Simulation summary

At the r2SCAN level, CuMg(SeO3)2 (C2/m) shows a volume of 13.6 Å^3/atom.
At the r2SCAN level, ScCmGe2O7 (C2, no. 5) shows a volume of 13.4 Å^3/atom.
At the r2SCAN level, Rb2RuF6 (P-3m1, no. 164) shows a volume of 16.2 Å^3/atom.
According to r2SCAN, Pa(SO4)2F (P-3m1) has a volume of 12.2 Å^3/atom.